Calculated properties

- tetragonal ZnAl (100) surface (No. 129), 4.2 Å thin film: LDA WF 4.38 eV
- tetragonal MnPd3Ga2 (110) surface (No. 123), 4.4 Å thin film: HSE06 WF 4.59 eV
- tetragonal AgSn4Sb5 (001) surface (No. 139), 15.0 Å thin film: LDA (remark: doubtful) WF 4.61 eV
- orthorhombic SrAs (100) surface (No. 71), 13.7 Å thin film: rev-vdW-DF2 (remark: doubtful) WF 2.95 eV
- monoclinic Y3FeAg (010) surface (No. 11), 5.7 Å thin film: PBEsol WF 2.97 eV
- orthorhombic HfTi2Se (110) surface (No. 63), 9.9 Å thin film: HSE06 WF 3.24 eV
- CaPt2GeSi (P4/nmm), (100) surface, 6.4 Å film: HSE06 WF 4.12 eV
- tetragonal Sc5RuPd4 (110) surface (No. 123), 6.9 Å thin film: BEEF-vdW WF 3.94 eV
- CuInSn, slab cut parallel to the (101) plane, thickness ≈ 11 Å, indexed as {111} in the underlying cubic cell: r2SCAN WF 4.27 eV
- La3IrAu (Cmcm), (110) surface, 11.9 Å film: r2SCAN WF 2.79 eV
- tetragonal Ti2Ag5 (110) surface (No. 139), 4.1 Å thin film: r2SCAN+rVV10 WF 4.16 eV
- Hf2Ti4In3 (C2/m), (100) surface, 13.8 Å film: HSE06 WF 3.94 eV